With hybrid DFT (HSE06), we obtain for Na_Cr in rock-salt CrN (1 in every 16 substituted) (remark: not the ground state) a density of states within about 0.4 eV of the Fermi level of 0.192 states/eV per atom, a spin polarisation near the Fermi level of 99.72 % and a largest spin moment on one atom of 2.646 μB.
Calculations on Ag5Al7 [#6] with r2SCAN+SOC yield a density of states within about 0.4 eV of the Fermi level of 0.277 states/eV per atom.
Calculations on Ca_Mg^{0} in Ca5Mg [#189] (36-atom supercell) with DFT (r2SCAN) yield a density of states within about 0.4 eV of the Fermi level of 1.083 states/eV per atom.
With DFT (PBEsol), we obtain for Te_P (6-fold site) in SrHfP2 [#160] (1 in every 14 substituted) a density of states within about 0.4 eV of the Fermi level of 0.219 states/eV per atom.
With DFT-LDA, we obtain for InGaSb2 [#123] a density of states within about 0.4 eV of the Fermi level of 0.584 states/eV per atom.
Calculations on V_Au^{0} (11-fold site) in Au4AgCu2 [#55] (28-atom supercell) with DFT-LDA yield a density of states within about 0.4 eV of the Fermi level of 0.288 states/eV per atom.
Calculations on Cd_Pd (site 1 of 2) in MgPd2Cu [#139] (1 in every 16 substituted) with hybrid DFT (HSE06) yield a density of states within about 0.4 eV of the Fermi level of 0.213 states/eV per atom.
Calculations on BaMg3Ga2 [#12] with HSE03 yield a density of states within about 0.4 eV of the Fermi level of 0.413 states/eV per atom.
Calculations on V_Pt^{0} in PtCu2Al2 [#156] (30-atom supercell) with DFT (r2SCAN) yield a density of states within about 0.4 eV of the Fermi level of 0.343 states/eV per atom.
Calculations on Ta3In [#223] with DFT (PBEsol) yield a density of states within about 0.4 eV of the Fermi level of 1.223 states/eV per atom.
Calculations on Y2Ni3TlGe4 [#115] with SG4 yield a density of states within about 0.4 eV of the Fermi level of 0.386 states/eV per atom.
With hybrid DFT (HSE06), we obtain for Au_Pd in Sr2Pd [#139] (1 in every 9 substituted) a density of states within about 0.4 eV of the Fermi level of 0.542 states/eV per atom.
With DFT (r2SCAN), we obtain for Mg7In4Sn [#164] a density of states within about 0.4 eV of the Fermi level of 0.318 states/eV per atom.
With DFT (r2SCAN), we obtain for Zn_In (12-fold site) in YAgIn5 [#123] (1 in every 20 substituted) a density of states within about 0.4 eV of the Fermi level of 0.386 states/eV per atom.
With HSE03, we obtain for Pt_Ir (site 2 of 3) in MoIr2Co [#38] (1 in every 16 substituted) a density of states within about 0.4 eV of the Fermi level of 0.451 states/eV per atom, a spin polarisation near the Fermi level of 21.79 %, a net spin moment of the cell of 14.19 μB and a largest spin moment on one atom of 2.081 μB.
Calculations on S_C in Ge2SiC [#160] (14.3% S doping) with AM05 yield a density of states within about 0.4 eV of the Fermi level of 0.191 states/eV per atom.
With r2SCAN+rVV10, we obtain for YRh3Cu2 [#191] a density of states within about 0.4 eV of the Fermi level of 0.867 states/eV per atom.
With hybrid DFT (HSE06), we obtain for Al_Hg in HgCr2Se4 [#141] (1 in every 4 substituted) a density of states within about 0.4 eV of the Fermi level of 0.138 states/eV per atom, a spin polarisation near the Fermi level of 87.39 %, a net spin moment of the cell of 24.95 μB and a largest spin moment on one atom of 3.287 μB.
With DFT (r2SCAN), we obtain for As_Si in Ba3Ge2Si2 [#71] (1 in every 10 substituted) a density of states within about 0.4 eV of the Fermi level of 0.486 states/eV per atom.
With v2-sregTM, we obtain for Ga_Cu in Cu3AsS4 [#215] (1 in every 12 substituted) a density of states within about 0.4 eV of the Fermi level of 0.365 states/eV per atom.
Calculations on Pt9In2Bi [P4/mmm] with DFT (r2SCAN) yield a density of states within about 0.4 eV of the Fermi level of 0.473 states/eV per atom.
Calculations on Re_Ni in L12 Ni3Al (1 in every 24 substituted) with DFT (r2SCAN) yield a density of states within about 0.4 eV of the Fermi level of 0.664 states/eV per atom, a spin polarisation near the Fermi level of -29.65 %, a net spin moment of the cell of 7.547 μB and a largest spin moment on one atom of 0.640 μB.
Calculations on a neutral Ni vacancy (site 5 of 8) in FePtPd2Ni12 [Pmm2] (32-atom cell) with optPBE-vdW yield a density of states within about 0.4 eV of the Fermi level of 1.408 states/eV per atom, a spin polarisation near the Fermi level of -60.12 % and a largest spin moment on one atom of 2.863 μB.
With MS1, we obtain for Ge_In in Hf3Zr3In [#176] (1 in every 4 substituted) a density of states within about 0.4 eV of the Fermi level of 0.960 states/eV per atom.